| Formula | Space group | Theory | Enthalpy of formation [eV per atom] |
|---|---|---|---|
| HfCo6Ge4Si2 | P-6m2 | r2SCAN meta-GGA | -0.29 |